formula, symmetry, case, theory, remark, result, lab value
HfBa₂S₄, I4/mmm, -, r2SCAN+rVV10, -, specific heat at constant volume at 298 K 0.281 kJ/(kg K), -
SnTi₃, Cmcm, -, DFT-r2SCAN, -, √⟨u²⟩ per Cartesian component for Ti at 0 K 0.045 Å; √⟨u²⟩ per Cartesian component for Sn at 0 K 0.034 Å, -
KCoPO₄·H₂O, Pc, -, r2SCAN+U and HSE06, -, static dielectric constant κ 7, -
Zr8C3N2, C2/m, "Zr 3d core level, reference: zirconium, in space group 194", DFT-r2SCAN, -, binding energy with respect to EF 178.98 eV; shift in binding energy 0.18 eV; initial-state contribution to the core-level shift -0.11 eV; final-state contribution to the core-level shift 0.28 eV, -
In2Te5, C2/m, -, r2SCAN with spin–orbit coupling, "The undoped crystal's own electrons and holes change the coefficient by 10 μV/K or more up to 10¹⁹ per cm³ at 900 K, and the second set's often at heavier doping and lower temperature too. Those values hang on the gap, and on giving electrons and holes the same relaxation time. r2SCAN usually makes a gap too narrow. HSE06 gives these bands a gap of 1.07 eV", "thermopower S (undoped, T = 600 K) -167 uV/K; thermopower S (undoped, T = 900 K) -164 uV/K", -
LiNbO3-type lithium osmate, R3c, at T = 600 K, DFT-r2SCAN, -, phonon thermal conductivity in the a direction inside one 100 nm grain 5.3 W/(m·K); κL along b in a single 100 nm grain 5.3 W/(m·K); κL along c in a single 100 nm grain 7.0 W/(m·K), -
SnGe4Te4Se, R3m, holes, r2SCAN with spin–orbit coupling, "The undoped crystal's own electrons and holes change the coefficient by 10 μV/K or more up to 10¹⁸ per cm³ at 600 K and up to 10¹⁹ at 900 K, and the second set's often at heavier doping and lower temperature too. Those values hang on the gap, and on giving electrons and holes the same relaxation time. r2SCAN usually makes a gap too narrow. HSE06 gives these bands a gap of 0.61 eV", absolute Seebeck coefficient S(T = 900 K) at doping level N = 1e+18 cm⁻³ 33 uV/K; absolute Seebeck coefficient S(T = 900 K) at doping level N = 1e+19 cm⁻³ 263 uV/K; absolute Seebeck coefficient S(T = 900 K) at doping level N = 1e+20 cm⁻³ 244 uV/K; absolute Seebeck coefficient S(T = 900 K) at doping level N = 1e+21 cm⁻³ 87 uV/K, -
MgZrIrIn, F-43m, -, DFT-r2SCAN, signs depend on the cell's orientation, lattice-mediated part of the Pockels coefficient r41 -1.25 pm/V, -
PtAlTaO6, P42nm, holes, r2SCAN with spin–orbit coupling, -, (S²σ/τ)_max at T = 300 K 17 ×10¹⁰ W/(m K² s); (S²σ/τ)_max at T = 600 K 24 ×10¹⁰ W/(m K² s); (S²σ/τ)_max at T = 900 K 25 ×10¹⁰ W/(m K² s), -
Ba₃P₁₄, P2₁/c, at T = 300 K, DFT-r2SCAN, -, lattice thermal conductivity (kL) 0.71 W/(m·K); isotopically pure κph 0.71 W/(m·K); polycrystalline lattice thermal conductivity (100 nm grain size) 0.60 W/(m·K); lattice thermal diffusivity αL 0.51 mm²/s; volumetric specific heat at constant volume 1.39 MJ/(m³ K); heat-capacity-weighted phonon–phonon linewidth in per cent of frequency 2.5, -
defect chalcopyrite Al₂HgS₄, -, conduction electrons, r2SCAN with spin–orbit coupling, -, (S²σ/τ)_max at T = 300 K 2.7 ×10¹⁰ W/(m K² s); (S²σ/τ)_max at T = 600 K 11 ×10¹⁰ W/(m K² s); (S²σ/τ)_max at T = 900 K 23 ×10¹⁰ W/(m K² s), -
Al₅CuSe₈, P-42m, at T = 300 K, DFT-r2SCAN, -, phonon thermal conductivity in the a direction inside one 100 nm grain 3.8 W/(m·K); κL along b in a single 100 nm grain 3.8 W/(m·K); κL along c in a single 100 nm grain 1.7 W/(m·K), -
YAgSeS, Cmm2, -, DFT-r2SCAN, -, maximum phonon frequency 313 cm^-1; highest zone-center longitudinal optical phonon frequency 306 cm^-1; ⟨ωph⟩ 141 cm^-1; Debye temperature from the mean phonon frequency 271 K; maximum phonon gap 0 cm^-1; vibrational zero-point energy 26.2 meV per atom, -
FeB, Cmcm, at 300 K, DFT-r2SCAN, "metallic, and in good metals electrons carry most of the heat; the lattice part leaves out scattering by electrons, so may be too high", lattice contribution to the thermal conductivity parallel to a 61 W/(m·K); LTC along the b-axis 66 W/(m·K); lattice thermal conductivity along the c axis 66 W/(m·K), FeB (Pnma): thermal conductivity 12 W/(m K) (293 K)
Ga₄CdSb₄Se, R3m, at T = 300 K, r2SCAN+rVV10, -, phonon thermal conductivity in the a direction inside one 100 nm grain 6.3 W/(m·K); κL along b in a single 100 nm grain 6.3 W/(m·K); κL along c in a single 100 nm grain 2.5 W/(m·K), -
Ga₂V₃TiC₂, P3m1, -, DFT-r2SCAN, -, "a-axis plasma energy 3.3 eV; ħω_p,c 2.2 eV", -